DFT results

When Nb on Mo's site next to interstitial H in 2H-MoS2 [P63/mmc] (2H polytype, at the measured lattice, charge 0, Cs symmetry) is calculated with r2SCAN (remark: the structure may be metastable in r2SCAN), the bond length H-S (at the defect) is 1.359 Å and the net spin moment is 0 μB.
We ran harmonic transition-state theory on r²SCAN+rVV10//rev-vdW-DF2 on the elementary step BCl2* + * → BCl* + Cl* on Ru(0001) (remark: the same calculation in rev-vdW-DF2 missed its lab check on barriers) and found that its log10 of the forward rate constant in s⁻¹ (200 °C) is 12.2, its log10 of the forward rate constant in s⁻¹ (300 °C) is 12.2, its log10 of the forward rate constant in s⁻¹ (400 °C) is 12.3 and its log10 of the backward rate constant in s⁻¹ (300 °C, per site at unit coverages) is 2.6.
When MoO2Cl2 adsorbed on amorphous HfO2 with 6.7 OH per nm² (1.19 nm² cell) is calculated with transition-state theory on r²SCAN+rVV10 (remark: not checked against measurements; one patch of a glass that a learned potential made), the Arrhenius activation energy of molecular desorption (250 °C) is 1.82 eV, the log10 of the prefactor of molecular desorption in s⁻¹ (250 °C) is 18.3, the log10 of the rate constant of molecular desorption in s⁻¹ (150 °C) is -3.4, the log10 of the rate constant of molecular desorption in s⁻¹ (250 °C) is 0.8, the log10 of the rate constant of molecular desorption in s⁻¹ (350 °C) is 3.6 and the log10 of the rate constant of molecular desorption in s⁻¹ (450 °C) is 5.6.
We ran r²SCAN-D4//ωB97X-D3(BJ) on gaseous Mo(allyl)(CO)2⁺ (singlet, cation of: (allyl)dicarbonylmolybdenum) and found that its electronic energy of the triplet relative to the singlet is 0.34 eV.
We ran transition-state theory on optB88-vdW//r²SCAN+rVV10 on the reaction O-H* + HfCpCl3 → O-Hf(C5H5)Cl2* + HCl (HfCpCl3 = trichloro(cyclopentadienyl)hafnium) on hydroxylated monoclinic ZrO2 (-111) surface with a bridging OH density of 4.5 nm⁻² (supercell area 1.33 nm², p_gas = 10 Pa) (remark: r2SCAN+rVV10 missed its lab check on sticking probabilities; a higher saddle may lie on the way; an unconfirmed saddle; an upper limit; includes a rearrangement of the surface; with estimated vibrations) and found that its log10 of the rate constant of the reaction from the adsorbed state in s⁻¹ (250 °C) is -1.0.
We ran HISS + transition-state theory with a kT/h prefactor on V_O close to the interface in SiO2/Si(001) model 2 (0.3 Å into the amorphous SiO2 from interface 1, total charge +1, reaction: among the atoms of Si-H-Si, a step that breaks Si-H and forms Si-Si and O-H) (remark: one path at one site in one model; a more direct path may be much lower; not checked against measurements) and found that its log10 of the zero-point-corrected forward rate per second (at 125 °C) is -21.3, its log10 of the zero-point-corrected forward rate per second (at 400 °C) is -7.1, its log10 of the zero-point-corrected reverse rate per second (at 125 °C) is -7.2 and its log10 of the zero-point-corrected reverse rate per second (at 400 °C) is 1.2.
When the band of the Si-C stretch of CH3 bonded to Si (mixed with the skeletal bend at Si bonded to C, two N and O; one mode per cell) at the reacting site after the step O-H* + SiMe2(NMe2)2 → O-SiMe(NMe2)2* + CH4 on α-cristobalite SiO2(101) with a single-silanol density of 4.9 nm⁻² (slab model with a cell area of 1.6 nm²) is calculated with rev-vdW-DF2 (remark: the product may have lower forms), the mean length of the stretching bonds is 1.865 Å.
When a substrate-free Hf0.5Zr0.5O2 film with a thickness of 8 cation layers, cut parallel to the (011) plane of the polar Pca21 crystal (polar axis: c, ordering: alternate Hf and Zr planes, adsorbate loading per face: 5 H2O per 37 Å²) is calculated with one-shot HSE06 on r²SCAN+rVV10 orbitals and geometries (remark: not checked against measurements; includes the effect of the field from its faces' net charge), the excess energy per surface area (mean of both faces, relative to the crystal and free H2O at 0 K) is -0.425 J/m² and the energy relative to the bulk monoclinic (P21/c) phase and free H2O at 0 K is -58.2 meV per cation.